Computed values

crystal & symmetry & method & remark & average distance between Ga and its 8 nearest neighbours [Å] \\
\hline
Y6Zn3Al2Ga & Immm & DFT-r2SCAN & - & 3.081 \\
Sc3Ti2GaCo6 & Immm, no. 71 & DFT-r2SCAN & doubtful & 2.678 \\
Cr3Co6In2Ga & Immm, no. 71 & DFT-r2SCAN & - & 2.456 \\